First-principles data

F-terminated amorphous Al2O3 (7.2 F nm⁻²), reaction F* + Hf(MeCp)2Me(OMe) → Me* + Hf(MeCp)2F(OMe) (Hf(MeCp)2Me(OMe) = methoxo(methyl)bis(methylcyclopentadienyl)hafnium), 2.22 nm² supercell | r2SCAN+rVV10 (remark: not checked against measurements; one patch of a glass that a learned potential made; other bonds change too; the slab has a lower form) | reaction energy (from the separated reactants to the separated products) -0.01 eV | desorption energy of the gaseous product 1.22 eV
amorphous Si2N2O with 1.7 NH2, 3.4 OH and 3.4 NH per nm², reaction N-H* + Mo(PhEt)2 → N-Mo(PhEt)(PhEt·H)* (Mo(PhEt)2 = bis(ethylbenzene)molybdenum), 1.18 nm² cell | r2SCAN+rVV10 (remark: not checked against measurements; its edge-sharing tetrahedra may be unusually reactive; one patch of a glass that a learned potential made; the slab has a lower form) | reaction energy (from the separated reactants to the adsorbed products) 0.76 eV
bare Ru(0001), reaction Ru(EtCp)2 → C14H17Ru* + H* (by C-H scission; Ru(EtCp)2 = bis(ethylcyclopentadienyl)ruthenium) at a full inhibitor layer of imidazole (bound by imidazole → C3H3N2* + ½ H2; 4.4 per nm²), 1.57 nm² cell | rev-vdW-DF2//r2SCAN+rVV10 (remark: not checked against measurements; the inhibitors move aside, over an unknown barrier) | reaction energy (from the separated reactants to the adsorbed products) 1.04 eV
bare Cu(100) surface, reaction [C4H9S]* + HfCl4 → Cl* + [C4H9S]HfCl3 at a full inhibitor layer of butanethiol (bound by BuSH → C4H9S* + ½ H2; 5.9 per nm²), less one molecule per cell,, 1.01 nm² supercell | optB88-vdW//r2SCAN+rVV10 (remark: not checked against measurements; the reference layer relaxed to a lower form) | reaction energy (from the separated reactants to the adsorbed products) -0.37 eV | reaction energy (from the separated reactants to the separated products) 0.64 eV
hydroxylated monoclinic ZrO2(-111) with 4.5 bridging OH nm⁻², reaction O-H* + Ru(cymene)(chd) → O-Ru(chd)(cymene·H)* (Ru(cymene)(chd) = (1,3-cyclohexadiene)(p-cymene)ruthenium), 1.33 nm² supercell | ωB97M-V//r2SCAN+rVV10 (remark: not checked against measurements) | reaction energy (from the separated reactants to the adsorbed products) 0.09 eV
amorphous HfO2 with 6.7 OH per 100 Å² of surface, reaction LaCp3 → La(C5H5)2* + C5H5* (LaCp3 = tris(cyclopentadienyl)lanthanum), 1.19 nm² supercell | r2SCAN+rVV10 (remark: not checked against measurements; one patch of a glass that a learned potential made) | reaction energy (from the separated reactants to the adsorbed products, with the surface annealed) -1.40 eV
disordered RuO2 layer on Ru(0001), with 3.8 OH per nm² (a model of ruthenium's native oxide), reaction C4H9S* + H2O → BuSH + OH* at a full inhibitor layer of butanethiol (bound by BuSH + OH* → C4H9S* + H2O; 3.8 per nm²), 1.57 nm² cell | RPBE//r2SCAN+rVV10 (remark: r2SCAN+rVV10 missed its lab check on layers' densities and losses; its electronic state is in doubt; one patch of a glass that a learned potential made) | reaction energy (from the separated reactants to the adsorbed products) 1.68 eV | reaction energy (from the separated reactants to the separated products) 0.47 eV | desorption energy of the gaseous product -1.21 eV
bare W(110), reaction C11H26NSi* + H2 → C11H27NSi + H* at a full inhibitor layer of (dimethylamino)dimethyl(octyl)silane (bound by SiMe2(nOct)(NMe2) → SiC11H26N* + CH3*; 1.3 per nm²), 1.48 nm² cell | rev-vdW-DF2//r2SCAN+rVV10 (remark: r2SCAN+rVV10 missed its lab check on layers' densities and losses; the reference surface relaxed to a lower form) | reaction energy (from the separated reactants to the adsorbed products) 0.50 eV | reaction energy (from the separated reactants to the separated products) 1.95 eV | desorption energy of the gaseous product 1.45 eV
bare Mo(110) surface, reaction CoCp(CO)2 → Co(C5H5)(CO)* + CO* (CoCp(CO)2 = dicarbonyl(cyclopentadienyl)cobalt), 1.12 nm² supercell | optB88-vdW//r2SCAN+rVV10 (remark: not checked against measurements) | reaction energy (from the separated reactants to the adsorbed products, with the surface annealed) -4.34 eV
(111)-oriented TiN terminated by a full monolayer of fluorine instead of the next plane of nitrogen, reaction F* + Hf(NEtMe)4 → NEtMe* + HfF(NEtMe)3 (Hf(NEtMe)4 = tetrakis(ethylmethylamido)hafnium), 0.93 nm² supercell | rev-vdW-DF2//r2SCAN+rVV10 (remark: not checked against measurements) | reaction energy (from the separated reactants to the adsorbed products) -0.10 eV | reaction energy (from the separated reactants to the separated products) 0.56 eV | desorption energy of the gaseous product 0.65 eV
native cobalt oxide, modelled as wurtzite CoO(0001) with 5.7 bridging OH/nm², reaction O-[C6H11]* + MoO2Cl2 → O-MoOCl2(O[C6H11])* at a full inhibitor layer of 3-hexyne (bound by hexyne + H* → C6H11*; 2.8 per nm²), less one molecule per cell,, 1.40 nm² supercell | rev-vdW-DF2//r2SCAN+rVV10 (remark: not checked against measurements; other bonds change too; this method nearly closes the oxide's gap) | reaction energy (from the separated reactants to the adsorbed products) -1.51 eV
amorphous MoO3 with 4.1 OH per nm² (a model of molybdenum's native oxide), carrying the product of O-H* + MoCl5 → O-MoCl4* + HCl (with that O pulled off the surface), reaction MoOCl4* + H2 → MoHOCl3* + HCl, 1.46 nm² cell | rev-vdW-DF2//r2SCAN+rVV10 (remark: not checked against measurements; one patch of a glass that a learned potential made; the precursor's own reaction is doubtful) | reaction energy (from the separated reactants to the separated products) 0.82 eV
amorphous SiO2 dried to 1.4 free OH per nm², with strained Si atoms exposed, reaction Ru(EtCp)2 → RuC14H17* + H* (Ru(EtCp)2 = bis(ethylcyclopentadienyl)ruthenium) at a full inhibitor layer of (dimethylamino)trimethylsilane (bound by SiMe3(NMe2) → SiC3H9* + C2H6N*; 0.7 per nm²), 1.45 nm² supercell | rev-vdW-DF2//r2SCAN+rVV10 (remark: not checked against measurements; one patch of a glass that a learned potential made; the slab has a lower form) | reaction energy (from the separated reactants to the adsorbed products) -0.04 eV
amorphous InGaZnO4 with 6.9 OH per 100 Å² of surface, reaction O-H* + Ru(tmm)(CO)3 → O-Ru(CO)3(tmm·H)* (Ru(tmm)(CO)3 = tricarbonyl(trimethylenemethane)ruthenium) at a full inhibitor layer of aniline (bound by aniline + OH* → C6H6N* + H2O; 4.3 per nm²), less one molecule per cell,, 1.16 nm² supercell | rev-vdW-DF2//r2SCAN+rVV10 (remark: not checked against measurements; one patch of a glass that a learned potential made; other bonds change too; the slab has a lower form) | reaction energy (from the separated reactants to the adsorbed products) 0.50 eV
Si(100)-(2×1), with one H on each dimer atom, carrying the product of Mo(PhEt)2 → Mo(PhEt)* + PhEt (with further changes of bonds), reaction MoH2(PhEt)* + H2 → MoH2(H2)* + PhEt, 1.18 nm² supercell | HSE06-D3(BJ)//r2SCAN+rVV10 (remark: not checked against measurements; the precursor's own reaction is doubtful) | reaction energy (from the separated reactants to the separated products, with the surface annealed) 2.53 eV
(0001) face of beta-Si3N4 carrying 6.0 silicon-hydrogen bonds and 6.0 NH groups per square nanometre, reaction N-H* + Hf(NMe2)4 → N-Hf(NMe2)3* + HNMe2 (Hf(NMe2)4 = tetrakis(dimethylamido)hafnium), 1.50 nm² supercell | ωB97M-V//r2SCAN+rVV10 (remark: not checked against measurements; the gaseous product is hardly bound there) | reaction energy (from the separated reactants to the adsorbed products) -0.26 eV
bare TaN(100) (cubic, distorted), reaction C2H3O2* + H2 → AcOH + H* at a full inhibitor layer of acetic acid (bound by AcOH → C2H3O2* + ½ H2; 5.2 per nm²), 1.54 nm² supercell | RPBE//r2SCAN+rVV10 (remark: r2SCAN+rVV10 missed its lab check on layers' densities and losses; the ideal slab's distortion is peculiar to this cell) | reaction energy (from the separated reactants to the adsorbed products) 1.15 eV
a-WO3 with 4.1 OH/nm² (W native oxide model), reaction O-H* + MoCl5 → O-MoCl4* + HCl at a full inhibitor layer of ethanol (bound by EtOH + OH* → C2H5O* + H2O; 3.4 per nm²), less one molecule per cell,, 1.46 nm² supercell | rev-vdW-DF2//r2SCAN+rVV10 (remark: not checked against measurements; one patch of a glass that a learned potential made) | reaction energy (from the separated reactants to the separated products) 0.77 eV
AlN(0001) with 0.75 ML NH2 and 0.25 ML NH3 on the surface Al atoms, after the reaction N-H* + MoOCl4 → N-MoOCl3* + HCl, reaction MoOCl3* + H2 → MoHOCl2* + HCl, 1.00 nm² supercell | HSE06-D3(BJ)//r2SCAN+rVV10 (remark: not checked against measurements; the polar slab has an unscreened field; the precursor's own reaction is doubtful) | reaction energy (from the separated reactants to the adsorbed products) 0.31 eV | reaction energy (from the separated reactants to the separated products) 0.71 eV | desorption energy of the gaseous product 0.40 eV
bare NiSi(010), in the setting Pnma, whose b is the shortest axis, reaction C5H14NSi* → CH2* + C4H12NSi* at a full inhibitor layer of (dimethylamino)trimethylsilane (bound by SiMe3(NMe2) → SiC5H14N* + ½ H2; 0.9 per nm²), 1.13 nm² cell | optB88-vdW//r2SCAN+rVV10 (remark: r2SCAN+rVV10 missed its lab check on layers' densities and losses; the products may lie far above their lowest places; the slab has a lower form) | reaction energy (to the adsorbed products) 0.98 eV